{"formula": "reaction 5/2 AlH3(N(CH3)3)(g) + 1/3 [MoF5]3(g) → Mo(s) + 5/2 AlHF2(g) + 5/2 N(CH3)3(g) + 5/2 H2(g)", "xc": "ωB97M(2) with measured sublimation enthalpies", "remark": "the same calculation in ωB97M-V missed its lab check", "298 K reaction enthalpy [eV]": -4.87}
{"formula": "reaction RuOF4(g) + 3 CH3OH(g) → Ru(s) + 2 CF2O(g) + CO2(g) + 6 H2(g)", "xc": "ωB97M(2) with measured sublimation enthalpies", "remark": "the same calculation in ωB97M-V missed its lab check", "298 K reaction enthalpy [eV]": -2.27}
{"formula": "reaction Rh(C2H4)2Cp(g) + 5/4 CH3CH2OH(g) → Rh(s) + 5/4 CH2CO(g) + 9/2 C2H4(g)", "xc": "CCSD(T) with measured sublimation enthalpies", "298 K reaction enthalpy [eV]": 2.61}
{"formula": "the reaction Ir(CH2CHCHCH2)Cp(g) + 18 H2O(g) → Ir(s) + 9 CO2(g) + 47/2 H2(g)", "xc": "ωB97M(2) with measured sublimation enthalpies", "remark": "the same calculation in ωB97M-V missed its lab check", "298 K reaction enthalpy [eV]": 6.22}